Calculated properties

crystal, system, theory, remark, reactive adsorption energy from the gas (negative if exothermic) [eV]
"XeF2 adsorbed on aminated monoclinic HfO2(001), with 3.8 bridging NH2 and 3.8 bridging OH per nm²", "coverage 0.95 per nm², reacted: split into Xe (unbound) and 2 × F (on Hf), 2 Xe-F bonds opened", rev-vdW-DF2//r²SCAN+rVV10, "not checked against measurements; the surface is metastable, as it has a lower form; other products may be lower", -3.03
CF2 on unterminated Ge(111)-(2×2) adatom/rest-atom surface, "coverage 0.60 per nm², reacted: its C on 2 Ge, inserted into a surface bond, and in the surface 1 Ge-Ge bond opened", HSE06-D3//r²SCAN+rVV10, the same calculation in r2SCAN+rVV10 missed its lab check; other products may be lower, -2.24
AsH3 on pristine cubic (bixbyite) In2O3(111), "coverage 0.56 per nm², reacted: split into AsH2 (on O) and H (on O), 1 As-H bond opened", RPBE-D3//r²SCAN+rVV10, "not checked against measurements; electrons probably enter the slab's conduction band, so it's sensitive to the cell and method; other products may be lower", -1.62
"adsorption structure of ClF3 on bare, non-hydroxylated β-Si3N4(0001)", "coverage 0.67 per nm², reacted: split into Cl (on N) and 3 × F (on Si), 3 Cl-F bonds opened", HSE06-D3//r²SCAN+rVV10, "not checked against measurements; its spin isn't that in which it was relaxed; the surface is metastable, as it has a lower form", -12.63